DFT results

According to DFT-PBEsol, P_Al at the Σ5 (310)[001] STGB in L1₂ Al₃Sc (Γ = 1/1.06 atoms/nm²) (remark: not checked against measurements) has a segregation energy from a substitutional site in bulk Al3Sc (negative if bound) (most stable site) of -1.00 eV.
According to ωB97X-D3(BJ), the reactant complex of the gas-phase reaction HfCpCl3 + Si(OH)3(Si(OH)3) → Hf(Si(OH)3)CpCl2 + SiCl(OH)3 (singlet; second reactant: a molecular model of an oxygen vacancy, which is an Si-Si bond; surface modeled: silica) has a Si-Cl distance (bond that the reaction forms) of 3.18 Å and a Si-Cl Mayer bond order (bond that the reaction forms) of 0.07.
According to detailed balance with unit sticking on optB88-vdW//rev-vdW-DF2, Ir(MeCp)(cod) adsorbed on Ir(211) (cod: 1,5-cyclooctadiene) (remark: the same calculation in rev-vdW-DF2 missed its lab check on binding energies) has a log10 of the desorption rate constant in s⁻¹ (200 °C) of -25.8, a log10 of the desorption rate constant in s⁻¹ (300 °C) of -17.8 and a log10 of the desorption rate constant in s⁻¹ (400 °C) of -12.2.
According to PBEsol on rescaled r2SCAN geometries, hydrogen trapped by the aluminum vacancy in ruthenium aluminide (Pm3̄m) (remark: not checked against measurements; the lone vacancy reconstructs, with one Ru atom moved from its own site to a site of Al) has a log10 of the vacancies per host atom needed to trap half of the H (100 °C) of -8.4, a log10 of the vacancies per host atom needed to trap half of the H (400 °C) of -4.7 and a log10 of the vacancies per host atom needed to trap half of the H (800 °C) of -3.0.